Calculated properties

compound & case & method & remark & initial-state ΔBE(Ga 1s) vs. the Ga mean in the defect-free film [eV] & Ga 1s BE shift (initial state only, same atom, defective minus pristine) [eV] \\
\hline
InGaZnO$_{4}$ (amorphous, low density, 5.53 g/cm³) & Ga atom (bonded to 4 O; 3.67 Å from the defect) at interstitial H (charge +1; as a hydroxyl; nearest metals Zn at 2.3 Å, Ga at 2.5 Å, In at 2.6 Å, Zn at 2.8 Å and In at 2.9 Å) & r2SCAN & not checked against measurements; a learned potential made the glass; without the cell's charged background, about 0.2 eV higher per unit of positive charge; with the core hole its sign may differ & 0.08 & 0.06 \\